First-principles data

With r2SCAN on HSE06 geometries, we obtain for a S atom occupying an O lattice site in ordered Hf$_{0.5}$Zr$_{0.5}$O$_2$ in #7 (polar orthorhombic phase, Hf and Zr in alternate (001) planes, charge +1, spin 1/2, on the O site with 2 Hf and 1 Zr at a mean 2.11 Å, about C1 symmetry, nucleus: O with 2 Hf at 2.15 to 2.25 Å and 2 Zr at 2.18 to 2.23 Å, 2.88 Å from the atom with the most spin) (remark: this charge is never the stable one; in a test radical the isotropic part was over 25% off the all-electron value) a ¹⁷O A$_{iso}$ of -7.08 MHz and an electron–nuclear dipolar coupling constant T for ¹⁷O (A∥ = A$_{iso}$ + 2T) of -3.49 MHz.
Calculations on Ta on Ga's site in β-Ga2O3 in C2/m (charge +1, spin 1/2, on the Ga site with 6 O at a mean 2.00 Å, about Cs symmetry, nucleus: O with 2 Ga at 1.85 to 1.97 Å and 1 Ta at 2.01 Å, 2.01 Å from the atom with the most spin, mean of 2 alike) with DD-PBE0 on HSE06 geometries (remark: sensitive to the k-mesh) yield a ¹⁷O A$_{iso}$ of 4.12 MHz, an electron–nuclear dipolar coupling constant T for ¹⁷O (A∥ = A$_{iso}$ + 2T) of -4.37 MHz and a net unpaired spin inside the atomic Voronoi polyhedron of 0.050 electrons.
With r2SCAN on HSE06 geometries, we obtain for a pair made of a Ga atom occupying an Al lattice site and a Ga atom occupying an Al lattice site in alpha-Al$_2$O$_3$ (charge -1, spin 1/2, about C1 symmetry, nucleus: O with 3 Al at 1.81 to 1.92 Å and 1 Ga at 1.98 Å, 1.98 Å from the atom with the most spin) (remark: this charge is never the stable one; in a test radical the isotropic part was over 25% off the all-electron value) a ¹⁷O A$_{iso}$ of -159 MHz and an electron–nuclear dipolar coupling constant T for ¹⁷O (A∥ = A$_{iso}$ + 2T) of -14.9 MHz.
With DD-PBE0 on HSE06 geometries, we obtain for Li on Zn's site next to W on In's site in InGaZnO4 in P2/m (Ga and Zn ordered in rows, charge +1, spin 1/2, on the In site with 6 O at a mean 2.19 Å, about C1 symmetry, nucleus: O with 1 W at 2.00 Å, 1 Zn at 2.06 Å and 2 In at 2.22 to 2.24 Å, 2.0 Å from the atom with the most spin) (remark: sensitive to the k-mesh) a ¹⁷O A$_{iso}$ of -3.02 MHz, an electron–nuclear dipolar coupling constant T for ¹⁷O (A∥ = A$_{iso}$ + 2T) of -6.12 MHz, a nuclear quadrupole coupling constant of ¹⁷O of -0.94 MHz and a net unpaired spin inside the atomic Voronoi polyhedron of 0.047 electrons.
Calculations on a pair made of a N atom occupying an O lattice site and a N atom occupying an O lattice site in hexagonal La$_2$O$_3$ in #164 (charge +1, spin 1/2, on the O site with 6 La at a mean 2.73 Å and the O site with 4 La at a mean 2.39 Å, about Cs symmetry, nucleus: O with 4 La at 2.35 to 2.43 Å, 4.96 Å from the atom with the most spin) with PBEsol on HSE06 geometries (remark: this charge is never the stable one) yield a ¹⁷O A$_{iso}$ of -2.60 MHz, an electron–nuclear dipolar coupling constant T for ¹⁷O (A∥ = A$_{iso}$ + 2T) of -0.86 MHz, a nuclear quadrupole coupling constant of ¹⁷O of -0.56 MHz and a net unpaired spin inside the atomic Voronoi polyhedron of 0.006 electrons.
Calculations on a Ni atom occupying a Zr lattice site in baddeleyite (ZrO$_2$) (charge -2, spin 1, about C1 symmetry, nucleus: O with 2 Zr at 1.97 to 2.09 Å and 1 Ni at 1.98 Å, 1.98 Å from the atom with the most spin) with hybrid DFT (HSE06) yield a ¹⁷O A$_{iso}$ of -23.4 MHz, an electron–nuclear dipolar coupling constant T for ¹⁷O (A∥ = A$_{iso}$ + 2T) of -4.70 MHz, a nuclear quadrupole coupling constant of ¹⁷O of -1.01 MHz, a quadrupole asymmetry parameter of 0.42, a net unpaired spin inside the atomic Voronoi polyhedron of 0.045 electrons and a l = 0 projected spin population in the atom's PAW sphere of 0.005 electrons.
With DD-PBE0 on HSE06 geometries, we obtain for a pair made of a Ta atom occupying a Hf lattice site and an Y atom occupying a Hf lattice site in hafnium oxide (HfO$_2$) in #29 (charge +1, spin 1/2, about C1 symmetry, nucleus: O with 3 Hf at 2.05 to 2.28 Å, 2.38 Å from the atom with the most spin) (remark: the electron may be partly the host's own) a ¹⁷O A$_{iso}$ of -33.3 MHz, an electron–nuclear dipolar coupling constant T for ¹⁷O (A∥ = A$_{iso}$ + 2T) of -43.8 MHz, a nuclear quadrupole coupling constant of ¹⁷O of -4.35 MHz and a net unpaired spin inside the atomic Voronoi polyhedron of 0.267 electrons.
Calculations on a pair made of a B atom occupying a Mg lattice site and a B atom occupying a Mg lattice site in magnesium oxide (MgO) in #225 (charge +1, spin 1/2, about C2 symmetry, nucleus: O with 6 Mg at 2.01 to 2.15 Å, 4.04 Å from the atom with the most spin, mean of 2 alike) with DD-PBE0 on HSE06 geometries (remark: this charge is never the stable one) yield a ¹⁷O A$_{iso}$ of -1.22 MHz, an electron–nuclear dipolar coupling constant T for ¹⁷O (A∥ = A$_{iso}$ + 2T) of -0.35 MHz, a nuclear quadrupole coupling constant of ¹⁷O of -0.33 MHz and a net unpaired spin inside the atomic Voronoi polyhedron of 0.002 electrons.